## bare Mo(110), surface Mo atom (bonded to 10 Mo, and to 2 C and Co of the adsorbate; 0.1 Å below the adsorbate-free surface's top heavy atom) beside intact adsorbed CoCp(CO)2, coverage 0.89 per nm²
r2SCAN on r2SCAN+rVV10 geometries results
ground-state Bader charge of Mo: 0.37 e
final-state Bader charge of Mo, including the core-hole charge: -0.11 e